Calculated properties

We ran optB88-vdW//rev-vdW-DF2 on SiH$_{3}$ adsorbed on F-precovered Ir(211) with 12.8 F atoms per nm² (1.09 nm² cell) (remark: the same calculation in rev-vdW-DF2 missed its lab check on clean surfaces; the layer rearranges into a higher form than its reference, and a lower one may exist; a pose with a barely broken bond is lower; an adsorbed state may be short-lived) and found that its E$_{f}$ (vs. SiH$_{4}$(g), H$_{2}$(g)) is -0.96 eV. When an added argon atom in amorphous TiN (in one cell, at the most stable site, with nearby atoms Ti 2.44, Ti 2.61, Ti 2.64, N 2.69 Å away, without zero-point energy) is calculated with PBEsol on rescaled r²SCAN geometries (remark: not checked against measurements; the glass itself settled at a site, which makes this unsure; a most stable site has a host atom moved to another place, and a lower one may have been missed; a learned potential made the glass), the dissolution energy at the most stable site per atom, from Ar gas is 1.99 eV. When the reaction Hf(acac)3* + F* → Hf vacancy + HfF(acac)3(g) at a top Hf atom (originally bonded to 6 F) on amorphous HfOF2 (1.39 nm² cell) is calculated with ωB97M-V//r²SCAN+rVV10 (remark: not checked against measurements; a state may be metastable; crowded by its periodic images; one site of one small amorphous model), the desorption energy of the volatile etch product is 4.09 eV. When an In atom (bonded to 5 O; 3.83 Å from the defect) at an O vacancy (charge +2; the missing O was bonded to 4 Zn; nearest metals Zn at 1.9 Å, Zn at 2.2 Å, Zn at 2.5 Å, Zn at 2.5 Å and Zn at 3.3 Å) in amorphous oxide of In and Zn in the atomic ratio 1:5 is calculated with LAK on r²SCAN geometries (remark: such values missed their lab check, which had only other elements; a learned potential made the glass), the ¹¹⁵In quadrupolar coupling constant C_Q is 356 MHz. When SiMe3Cl adsorbed on Si(111), with one F on each top Si atom (coverage 0.87 per nm², intact) is calculated with ωB97M-V//r²SCAN+rVV10 (remark: not checked against measurements; an idealized termination), the adsorption energy E$_{ads}$ (negative = exothermic) is -0.28 eV. When the reaction Ru(dmbd)(CO)3* → Ru(dmbd)(CO)2* + CO* on Al-terminated RuAl(100) precovered with 16.1 H per nm² (1.61 nm² cell, dmbd: 2,3-dimethylbutadiene) is calculated with rev-vdW-DF2 (remark: the barrier may be too high, as the path starts above the reactants' lowest state; the saddle has no imaginary mode on a rigid slab), the ruthenium-carbon distance in the activated complex (bond being broken) is 2.85 Å, the net adsorbate charge at the transition state from Bader analysis is -2.36 e and the zero-point vibrational energy correction to the forward reaction barrier is -0.04 eV. When $\mathrm{Ag_{Hf}}$ in monoclinic hafnium oxide [P2$_{1}$/c] (charge 0, spin 1/2, about C1 symmetry, nucleus: O with 2 Hf at 2.07 to 2.10 Å and 1 O at 2.36 Å, with the most spin) is calculated with hybrid DFT (HSE06), the integrated p spin density inside the atomic PAW sphere is 0.637 electrons. When a vanadium-for-zirconium substitution in monoclinic zirconia (charge -2, spin 3/2, about C1 symmetry, nucleus: V with 6 O at 2.05 to 2.30 Å, part of the defect and with the most spin) is calculated with r²SCAN on HSE06 geometries, the site spin magnetisation (Voronoi-cell integration) is 2.612 electrons. When SiH$_{2}$Cl$_{2}$ on GaN(10$\bar{1}$0) capped by one F per surface Ga and one H per surface N (coverage 1.01 per nm², intact) is calculated with r²SCAN+rVV10 (remark: not checked against measurements; at best metastable, as a reacted form is lower in r2SCAN+rVV10), the adsorption energy E$_{ads}$ (negative = exothermic) is -0.54 eV. We ran RPBE on Co substituting for Al at the NiAl(110)/Si-terminated 3C-SiC(111) coincidence interface (one solute atom per 1.16 nm², matched at 10:14 surface cells, rotated by 10.9°, SiC strained by 1.4% and -0.6%) (remark: the same calculation in r2SCAN missed its lab check; an idealized interface, with no sites tried inside the SiC; includes a transfer of charge that parted faces wouldn't have) and found that its effect of solute on work of separation, per solute atom, Rice-Wang (positive = cohesion-enhancing, negative = embrittling), SiC-side fracture surface carrying the solute is 1.16 eV. We ran LAK on r²SCAN geometries on an O atom (bonded to 2 Ga and 1 Zn at 1.82 to 1.88 Å) in amorphous oxide of Ga and Zn in the atomic ratio 2:1 (defect-free, quenched sample 7) (remark: such values missed their lab check; a learned potential made the glass) and found that its C_Q(¹⁷O) is 4.34 MHz. When $\mathrm{Pd_{Si}}$ in tetragonal hafnium silicate [I4$_{1}$/amd] is calculated with DFT (r2SCAN) (remark: the spin is unsure), the number of unpaired electrons in the +2 charge state is 0.0, the number of unpaired electrons in the +1 charge state is 1, the number of unpaired electrons in the 0 charge state is 0.0, the number of unpaired electrons in the -1 charge state is 1, the number of unpaired electrons in the -2 charge state is 0.0 and the number of unpaired electrons in the -3 charge state is 1. We ran PBEsol on HSE06 geometries on a fluorine-for-carbon substitution neighboring a vanadium-for-silicon substitution in 4H-silicon carbide [P6$_{3}$mc] (4H polytype, charge +3, spin 1/2, on the quasi-cubic site of C and the quasi-cubic site of Si, about C1 symmetry, nucleus: V with 4 C at 1.89 to 2.18 Å and 3 Si at 2.56 to 2.62 Å, part of the defect and with the most spin) (remark: not checked against measurements) and found that its eQV_zz/h (⁵¹V) is -10.4 MHz. When Si on Hf's site next to interstitial O in HfZrO4 [Pc] (polar orthorhombic phase, Hf and Zr in alternate (001) planes, charge -1, spin 1/2, about C1 symmetry, nucleus: Zr with 8 O at 2.10 to 2.39 Å, 2.14 Å from the atom with the most spin) is calculated with hybrid DFT (HSE06) (remark: this charge is never the stable one; the isotropic part is numerically unsure by about 3 MHz; the isotropic part lacks core polarization), the isotropic hyperfine parameter a for zirconium-91 is 12.1 MHz. We ran rev-vdW-DF2//r²SCAN+rVV10 on the reaction O-H* + InMe2(dmp) → O-InMe(dmp)* + CH4 (first ligand exchange; dmp = 3-dimethylaminopropyl) on hydroxylated rutile-phase SnO$_{2}$(110) bearing 4.7 terminal and 4.7 bridging OH groups per nm² (1.29 nm² cell) (remark: not checked against measurements; other bonds change too; sensitive to the slab's thickness) and found that its net reaction energy including product desorption, from separated reactants to separated products is -1.67 eV, its reaction energy ΔE, separated reactants → adsorbed products (before desorption) is -1.87 eV and its E$_{des}$ (product) is 0.20 eV. We ran r²SCAN+rVV10 on a gain peak (mostly the O-H stretch of hydrogen-bonded OH bonded to Sn) in the infrared difference spectrum (after less before, reacting groups only, field normal to the surface, 20 cm-1 line width) of the step O-SnMe3* + H2O → O-SnMe2(OH)* + CH4 (earlier: SnMe4 binds at O-H and loses Me as CH4) on amorphous InGaZnO$_{4}$ with a surface OH density of 6.9 nm⁻² (1.2 nm² cell) (remark: not checked against measurements; one small patch, and a learned potential made the glass; the product may have lower forms) and found that its IR band strength gained per cell, quoted for a single line with the same peak height is 14 km/mol. When the dissociation step H$_{2}$(a) → 2 H(a) over Ru(10$\bar{1}$5) with an acac surface density of 2.4 nm⁻² (1.69 nm² cell, acac: acetylacetonate) is calculated with optB88-vdW//rev-vdW-DF2 (remark: not checked against measurements; it may split as it lands), the reaction energy with each species adsorbed separately is -0.53 eV. When AlH3 adsorbed on Al-terminated Ni2Al3(10-11) is calculated with rev-vdW-DF2, the minimum Al-Al bond length between adsorbate and surface is 2.58 Å, the shortest Al–Ni bond length between adsorbate and surface is 2.84 Å, the shortest H–Al bond length between adsorbate and surface is 1.71 Å and the maximum Al-H bond length within the adsorbate is 1.86 Å. We ran HISS on $\mathrm{H_{i}}$ in 2H-tungsten disulfide (net spin 0 μB at charge +1 and 1 μB at charge 0, in a metastable form at charge +1) (remark: such values missed their lab check) and found that its Franck–Condon relaxation energy in charge state +1 after a vertical transition from charge state 0 is 0.79 eV. We ran hybrid DFT (HSE06) on substitutional Si on an Hf site near the amorphous HfO$_{2}$/amorphous InGaZn$_{4}$O$_{7}$ interface (2.5 Å into the amorphous HfO2 from interface 1, at a site bonded to 7 O) (remark: one site in one model; shallow levels aren't counted; includes a wider rearrangement of the stack) and found that its equilibrium trap charge state with E$_{F}$ at E$_{v}$ of a-InGaZn$_{4}$O$_{7}$ is 2 e and its q(E$_{F}$ = E$_{CBM}$), a-InGaZn$_{4}$O$_{7}$ is 0.00 e. We ran DFT (LDA) on a SnS-type SnGeSeTe monolayer with Ge and Se on top and Sn and Te on the bottom (in a form with the polar displacement along the diagonal, on its own relaxed lattice) (remark: not checked against measurements; the gap closes away from the polar form, so it's sensitive to the k-mesh) and found that its total energy minus that of the polar form is 27.68 meV per 4-atom cell. When (111) cleavage through a layer of substitutional Ni on Rh sites in cubic rhodium [Fm$\bar{3}$m] (4.0 Ni per nm² or 1 per 4 primitive cells of the plane, neutral cell, cut between atomic planes 2.19 Å apart) is calculated with DFT (r2SCAN) (remark: r2SCAN probably overstates the clean faces' magnetism), the largest magnetic moment on any atom after rigid separation by 0.25 Å is 1.13 μ_B, the largest magnetic moment on any atom after rigid separation by 0.45 Å is 1.14 μ_B, the largest magnetic moment on any atom after rigid separation by 0.65 Å is 1.14 μ_B, the largest magnetic moment on any atom after rigid separation by 0.9 Å is 1.15 μ_B, the largest magnetic moment on any atom after rigid separation by 1.4 Å is 1.15 μ_B and the largest magnetic moment on any atom after rigid separation by 2.2 Å is 1.14 μ_B. When As on Si's site next to Ga on Si's site in alpha-quartz SiO2 [P3221] (charge -1, spin 1/2, about C1 symmetry, nucleus: O with 1 As at 1.69 Å and 1 Ga at 1.82 Å, 1.69 Å from the atom with the most spin) is calculated with hybrid DFT (HSE06) (remark: this charge is never the stable one), the integrated p spin density inside the atomic PAW sphere is 0.024 electrons. We ran transition-state theory with Eckart tunneling on PBE0-D3(BJ)//ωB97X-D3(BJ) on the gas-phase reaction InCl$_{3}$ + CH$_{3}$SH → In(CH$_{3}$S)Cl$_{2}$ + HCl (remark: the same calculation in ωB97M-V missed its lab check on rates) and found that its log10 k at 100 °C (high-pressure limit, k in cm³ molecule⁻¹ s⁻¹) is -12.2, its log10 k at 200 °C (high-pressure limit, k in cm³ molecule⁻¹ s⁻¹) is -12.4, its log10 k at 300 °C (high-pressure limit, k in cm³ molecule⁻¹ s⁻¹) is -12.6 and its log10 k at 400 °C (high-pressure limit, k in cm³ molecule⁻¹ s⁻¹) is -12.8. When a single Mo impurity atom in a bond-switched amorphous SiO$_{2}$ network at ordinary density (charge +1, mean over cells) is calculated with DFT (r2SCAN) (remark: not checked against measurements; the glass is a bond-switching model), the migration barrier over 10 Å from the lowest-energy site is 0.74 eV. When the reaction 1/2 I2(g) → I(surface) on I/InP(110) with 10.9 I atoms nm⁻² adsorbed on the originally clean surface (1.47 nm² cell) is calculated with RPBE//r²SCAN+rVV10 (remark: r2SCAN+rVV10 missed its lab check on metals; a rebuilt layer, which a real surface needn't reach), the average reaction energy from zero to this coverage is -0.48 eV and the interval-averaged reaction energy (coverage from 8.2/nm² to the current coverage) is 0.15 eV. When the $\mathrm{Li_{Mg}}$–$\mathrm{N_{O}}$ center in magnesium oxide (charge +3, Cs symmetry, atom: the defect's Li, with 3 O, 1 N and 3 Mg as neighbours) is calculated with DFT (r2SCAN), the on-site force constant along the stiffest axis (all other atoms fixed) is 11.5 eV/Å², the middle eigenvalue of the on-site force-constant matrix with all other atoms held fixed is 8.29 eV/Å² and the on-site IFC (softest axis, other atoms fixed) is 8.00 eV/Å². When an O atom (of a hydroxyl; neighbours Zn at 2.03 Å (which has 5 O), Zn at 2.19 Å (4 O), In at 2.28 Å (6 O); H at 0.982 Å; 0.98 Å from the defect) at an O vacancy holding two H (charge +2; as one H on metal and a hydroxyl; the missing O was bonded to 2 Ga and 1 Zn; nearest metals Ga at 1.8 Å, Ga at 1.9 Å, Zn at 2.6 Å, Zn at 3.2 Å and Ga at 3.4 Å) in amorphous phase of In-Ga-Zn-O with 1:3:6 cation stoichiometry is calculated with r²SCAN ΔSCF (remark: a learned potential made the glass; without the cell's charged background, about 0.2 eV higher per unit of positive charge), the XPS chemical shift ΔE$_{b}$ of the O 1s level relative to its mean in the defect-free film is 1.57 eV. We ran binary-encounter-Bethe (BEB) theory on G0W0 levels//ωB97X-D3(BJ) on gaseous SrCp2 (name: bis(cyclopentadienyl)strontium) (remark: not checked against measurements) and found that its electron-impact total ionization cross section (TICS) at 10 eV is 1.54 Å², its electron-impact total ionization cross section (TICS) at 12 eV is 3.26 Å², its electron-impact total ionization cross section (TICS) at 15 eV is 6.86 Å², its electron-impact total ionization cross section (TICS) at 20 eV is 13.0 Å², its electron-impact total ionization cross section (TICS) at 30 eV is 21.4 Å² and its electron-impact total ionization cross section (TICS) at 50 eV is 27.6 Å². When a C atom (in a molecule with no bond to the surface; bonded to 3 H and C; one of 4 alike) of intact adsorbed Zr(NEtMe)4 on NH$_{2}$/NH-terminated β-Si$_{3}$N$_{4}$(0001) with 6.0 NH$_{2}$ nm⁻² and 6.0 NH nm⁻² (coverage 0.67 per nm²) is calculated with r²SCAN ΔSCF on r²SCAN+rVV10 geometries (remark: not checked against measurements), the C 1s chemical shift with respect to C bonded to 3 H and C in TEMAZ vapor is -0.81 eV, the initial-state part of the C 1s shift (relative to C bonded to 3 H and C in gaseous Zr(NEtMe)4) is 0.07 eV and the final-state (screening) part of the C 1s shift (relative to C bonded to 3 H and C in gaseous Zr(NEtMe)4) is -0.88 eV. When a ferroelectric Pca2_1 Hf$_{0.5}$Zr$_{0.5}$O$_{2}$(001) film sandwiched between Ti-terminated TiN(111) electrodes under short-circuit conditions (8 cation planes thick, ordered alloy, rock-salt TiN strained to fit the film, abrupt single-domain model, polarization counted from cubic fluorite, with 1/2 H added for each outermost cation at its top interface, polarized away from the top interface) is calculated with r²SCAN+rVV10 (remark: not checked against measurements; the film became distorted at an interface; the reference film became distorted at an interface), the Φ$_{n}$(top interface) − Φ$_{n}$(stoichiometric top interface) is 0.08 eV. When V_Si near the interface of SiO$_{2}$ on the polar faces of 4H-SiC, model 4 (6.4 Å into the 4H-SiC from interface 2, the C face, (000-1), of 4H-SiC against SiO2, at a site bonded to 4 C) is calculated with DFT (r2SCAN) (remark: one site in one model; shallow levels aren't counted; the defect moves or rebonds away from this site), the trap charge state in equilibrium with E$_{F}$ at E$_{v}$ of 4H-SiC is 2 e and the q at E$_{F}$ = E$_{CBM}$ (4H-SiC) is -3 e.